1. MoGeSi (Cmmm), (100) surface, 7.0 Å film: optB88-vdW workfunction 4.3 eV
2. Li2GaPTe (P4/mmm), (110) surface, 7.6 Å film: DFT (PBE) (remark: doubtful: it includes the strain energy of another functional's geometry) surface energy γ 0.4 J/m²
3. (110) ordered Si₀.₅Ge₀.₅O₂ surface (C222₁), 15.0 Å film: hybrid DFT (HSE06) electron affinity (EA) 3.7 eV
4. InBi (F-43m), (110) surface, 14.2 Å film: revPBE (remark: doubtful: it includes the strain energy of another functional's geometry) surface energy γ 0.2 J/m²